DFT results

Compound; Space group; Theory; net magnetic moment μ [μ_B/atom]
La₃ZnN; Pnma; r2SCAN+rVV10; 0.00